DFT results

Within r2SCAN, tetragonal Ag2NiSnS4 (I-4) (remark: doubtful: the run may have ended in a false, metastable or unconverged electronic or spin state) is found to have a calculated band gap of 0.0 eV.